DFT results

Calculations on the reaction P-O + H2 → P-H + H-O of one molecule with one P-O bond in amorphous Si28B6P4O75 (BPSG, 3 B : 2 P : 14 Si) (at one 1.57 Å bond picked for a low product, with the attacked P bonded to 4 O, and the leaving O to 1 P and 1 Si at an angle of 163° to the bond, at the transition state) with r2SCAN+rVV10 (remark: the glass is a bond-switching model; the highest of 2 saddles; the H passes by way of another atom; a higher saddle may lie on the way) yield an atoms-in-molecules (AIM) charge on the P undergoing attack of 3.67 e, a Bader charge of the leaving oxygen of -1.61 e, a net atomic charge of the molecule's attacking H from Bader analysis of -0.45 e and a Bader charge of the transferred hydrogen of 0.48 e.
Calculations on the reaction P=O + HF → P(F)-OH of one molecule with one P=O bond in phosphosilicate glass with one P to eight Si (modelled as Si32P4O74) (at one 1.46 Å bond picked as typical, with the attacked P bonded to 4 O, and the double bond's O to 1 P, in the product) with r2SCAN+rVV10 (remark: the glass is a bond-switching model) yield an atoms-in-molecules (AIM) charge on the P undergoing attack of 3.82 e, a Bader charge of the double-bond O of -1.40 e, a QTAIM charge of the molecule's F atom of -0.83 e and a Bader charge of the transferred hydrogen of 0.66 e.